DFT results

Formula & Symmetry & System & Functional & Remark & Result \\
\hline
TlMg$_2$ (10$\bar{1}$0) & P$\bar{6}$2m, no. 189 & film thickness 21.1 Å & DFT-r2SCAN & - & surface energy γ 0.63 J m-2 \\
Bi$_3$PS$_3$ (010) & P2$_1$/m, no. 11 & film thickness 4.1 Å & DFT-r2SCAN & doubtful: it includes the strain energy of another functional's geometry & surface energy γ 0.23 J m-2 \\
Zn$_5$S$_2$SeTe$_2$ & Cm, no. 8 & neutral Te vacancy (site 2 of 2), 30-atom host supercell, chemical potentials taken from the elemental phases & DFT-PBEsol & - & energy of formation 2.71 eV \\
Sn$_4$AgPd$_{15}$ & P4/mmm, no. 123 & Bi substitutional on Sn (site 2 of 2), 1 out of 8 & DFT-PBEsol & - & mean density of states in a window of roughly ±0.4 eV centred on E$_F$ 0.611 states/eV per atom \\
ZnCaBaS$_3$ & Cmcm, no. 63 & neutral Zn vacancy, 36-atom supercell & DFT-r2SCAN & - & average nearest-neighbor outward relaxation at the defect site 0.038 Å; largest host-atom relaxation distance 0.144 Å \\
MoHf$_5$N$_6$ & P$\bar{6}$2m, no. 189 & - & DFT-HSE06 & doubtful: it includes the strain energy of another functional's geometry & heat of formation -1.50 eV/atom \\
CuPtNb & P$\bar{6}$m2, no. 187 & neutral Nb vacancy, 36-atom host supercell, chemical potentials taken from the elemental phases & PET-OMAD-S (machine-learned potential) & - & energy of formation 3.18 eV \\
YSc2Pd4In & R-3m & - & MACE-MPA-0 (machine-learned potential) & - & polycrystalline shear modulus in the Voigt-Reuss-Hill approximation 26.85 GPa; modulus of elasticity (Hill average) 73.40 GPa; elastic tensor component C$_{11}$ 141.4 GPa; elastic tensor component C$_{12}$ 77.21 GPa; elastic tensor component C$_{13}$ 64.50 GPa; elastic tensor component C$_{33}$ 133.6 GPa \\